Computed values

* Nb4Si5V2 [Ibam], r2SCAN structure, axes c < a < b: r2SCAN meta-GGA average Fermi velocity 2.89 ×10⁵ m/s
* Bi2Pd2Sr [P4/nmm], r2SCAN structure: LAK (remark: without dispersion, so weakly bound layers or chains may lie too far apart) average Fermi velocity 6.21 ×10⁵ m/s
* Y3AlC3 [Pmma], r2SCAN structure, axes b < a < c: r²SCAN+SOC (remark: without dispersion, so weakly bound layers or chains may lie too far apart) average Fermi velocity 5.27 ×10⁵ m/s
* PdYZn [Pnma], r2SCAN structure, axes b < a < c: LAK average Fermi velocity 5.72 ×10⁵ m/s
* Ge2LaRu2 [I4/mmm], r2SCAN structure: HSE06 hybrid DFT average Fermi velocity 6.89 ×10⁵ m/s
* Bi3Rh [Pnma], r2SCAN structure, axes b < a < c: r2SCAN meta-GGA (remark: without dispersion, so weakly bound layers or chains may lie too far apart) average Fermi velocity 4.96 ×10⁵ m/s
* BNi6Si2 [P-62m], r2SCAN structure: GGA-PBEsol average Fermi velocity 4.04 ×10⁵ m/s
* MoPt [Pmma], r2SCAN structure, axes b < a < c: LAK average Fermi velocity 6.05 ×10⁵ m/s
* LiSe2Zr [P-3m1], r2SCAN structure: LAK (remark: the lattice has imaginary phonons at 295 K in one or more functionals) average Fermi velocity 5.81 ×10⁵ m/s
* GeNi2Sr [P63/mmc], r2SCAN structure: GGA-PBEsol average Fermi velocity 6.04 ×10⁵ m/s
* L12 Rh3Zr [Pm-3m], r2SCAN structure: r²SCAN+SOC average Fermi velocity 5.59 ×10⁵ m/s
* PdSe6Ta2 [C2/m], r2SCAN structure, axes b < c < a: r2SCAN meta-GGA (remark: without dispersion, so weakly bound layers or chains may lie too far apart) average Fermi velocity 4.05 ×10⁵ m/s